{"formula": "NaCl-type BaPo", "case": "(110) slab, 12.5 Å slab", "xc": "DFT-PBEsol", "ionization potential (IP) [eV]": 3.75}
{"formula": "AsP5", "case": "neutral phosphorus-on-arsenic antisite defect in a sheet, supercell of 30 atoms", "xc": "DFT-HSE06", "remark": "doubtful", "ionization potential (IP) [eV]": 5.59}
{"formula": "Y2Te3", "sg": "#70", "case": "(001) slab, 12.9 Å slab", "xc": "DFT (LDA)", "ionization potential (IP) [eV]": 5.24}
{"formula": "Ga4NPAs2", "sg": "#121", "case": "(100) slab, 13.3 Å slab", "xc": "HISS", "ionization potential (IP) [eV]": 5.00}